orthorhombic perovskite RhTbO3
functional: GW (G0W0 from r2SCAN)
remark: 4f levels left out
theoretical band gap: 2.07 eV